With LAK, we obtain for Hf6AlAs2 (space group P-62m) (remark: doubtful: it includes the strain energy of another functional's geometry) an enthalpy of formation of -0.61 eV per atom.
With DFT-PBEsol, we obtain for trigonal Mo$_{2}$CrRuN$_{4}$ (space group P$\bar{3}$m1, No. 164) an enthalpy of formation of -0.35 eV per atom.
Calculations on monoclinic TaSn$_{2}$S$_{2}$Se$_{4}$ (space group C2/m, No. 12) with SG4 (remark: doubtful: it includes the strain energy of another functional's geometry) yield an enthalpy of formation of -0.50 eV per atom.
With PET-MAD-S 1.6 (machine-learned potential), we obtain for tetragonal BaRuP (space group P4/nmm, No. 129) an enthalpy of formation of -0.97 eV per atom.
With DFT (r2SCAN), we obtain for monoclinic SrPt$_{4}$P$_{6}$ (space group C2/c, No. 15) an enthalpy of formation of -0.93 eV per atom.
With DFT-PBEsol, we obtain for SrMoF6 (space group Fm-3m) an enthalpy of formation of -3.00 eV per atom.
Calculations on rhombohedral MgSc$_{4}$PtCu$_{2}$ (space group R$\bar{3}$m, No. 166) with PET-OMat-S (machine-learned potential) yield an enthalpy of formation of -0.46 eV per atom.
With r²SCAN+SOC, we obtain for tetragonal MoRu$_{2}$Si (space group P4/mmm, No. 123) an enthalpy of formation of -0.38 eV per atom.
With r²SCAN-L, we obtain for tetragonal BaCuSi (space group P4/nmm, No. 129) (remark: doubtful: it includes the strain energy of another functional's geometry) an enthalpy of formation of -0.30 eV per atom.
Calculations on tetragonal Mg$_{5}$S$_{4}$Se (space group I4/mmm, No. 139) with DFT-PBEsol yield an enthalpy of formation of -1.43 eV per atom.
With DFT (LDA), we obtain for monoclinic Ni$_{3}$Si$_{4}$ (space group C2/m, No. 12) (remark: doubtful: it includes the strain energy of another functional's geometry) an enthalpy of formation of -0.49 eV per atom.
Calculations on trigonal barium orthothiophosphate (Ba$_{3}$P$_{2}$S$_{8}$) (space group P$\bar{3}$m1, No. 164) with rSCAN (remark: doubtful: it includes the strain energy of another functional's geometry) yield an enthalpy of formation of -1.49 eV per atom.